DFT results

added hydrogen atom in amorphous Ta₇₅Si₂₅, one simulation box, in the deepest energy well, surrounded by Ta at 1.99, 2.02, 2.07 and 2.11 Å by r2SCAN meta-GGA (remark: a learned potential made the glass) => Bader charge of H -0.63 e, rough partial volume of H 1.7 Å³, largest displacement of a host atom (one of Ta) 0.07 Å
one H substituting for O in amorphous In-Al-Zn oxide (In:Al:Zn = 3:1:2), q = 0, H bound to Zn (1.71 Å), In (2.07 Å) and In (2.40 Å), with its nearest O at 2.54 Å by r2SCAN meta-GGA (remark: a learned potential made the glass) => Bader charge of H -0.50 e